Calculated properties

## ZrPd3Au2 (Cmmm)
WC results
theoretical band gap: 0.00 eV

## Ta2WSnSe8 (P3m1, trigonal)
DFT-LDA results
volume: 21.2 Å³ per atom

## chromium diboride (P6_3/mmc, hexagonal)
DFT (r2SCAN) results
lowest optical phonon at the zone centre (negative if imaginary): 157.8 cm⁻¹

## TiIrCuGa (F-43m, cubic)
MACE-MPA-0 (machine-learned potential) results
bulk modulus: 182 GPa

## Co3Pd (Immm)
GAM results
volume: 12.5 Å³ per atom

## Cu2Te2S (C2/m), -3% biaxial strain in the (001) plane
DFT (r2SCAN) results
longest distance from S to its first shell of neighbours: 2.558 Å
strain normal to the (001) plane: 4.157 %

## cotunnite-type calcium dihydride (Pnma, orthorhombic)
hybrid DFT (HSE06) results
theoretical smallest direct gap: 4.924 eV

## HgIn4As4S (R3m, rhombohedral)
HSE12s results
theoretical band gap: 0.40 eV

## Ba5SrZrO8 (Immm, orthorhombic)
SOGGA results
remark: doubtful: it includes the strain energy of another functional's geometry
energy of mixing from Sr6ZrO8 and Ba6ZrO8 in the Fm-3m structure: 9.687 meV/atom

## HfV2S4Se2 (P-3m1, trigonal)
DFT-LDA results
remark: doubtful
formation energy: -1.10 eV per atom

## ordered Sn0.4Ge0.6S0.4Se0.6 (R3m, rhombohedral), uniaxial ε_[0001] = -2.25%, ε_⊥ = 0
HSEsol results
theoretical smallest direct gap: 0.419 eV

## fergusonite lanthanum orthoniobate, -2.4% biaxial strain parallel to (001)
DFT (r2SCAN) results
longest distance from Nb to its first shell of neighbours: 1.933 Å

## TaAuAl (I4mm, tetragonal)
rSCAN results
formation energy: -0.25 eV per atom

## NiAs-type PtSn (P63/mmc)
DFT (r2SCAN) results
density of states within about 0.4 eV of the Fermi level: 0.361 states/eV per atom

## ordered Mg0.75Hg0.25Se (R-3m, rhombohedral)
DFT (r2SCAN) results
hole mass (harmonic mean over directions): 0.513 m_e

## Fe4CoNi (P2/m)
MEAM (force field) results
volume: 11.7 Å³ per atom